compound, space group, system, method, low-frequency dielectric constant, expt.
MgF2, "Pa-3, cubic", -, PBE, 9.1, "MgF2 (P42/mnm): static permittivity = 5.1 (ceramic, hot-pressed)"
ZrHf2S6, "P-3m1, trigonal", +0.75% uniaxial strain along [1-100], PBE+D3(BJ), 32.8, -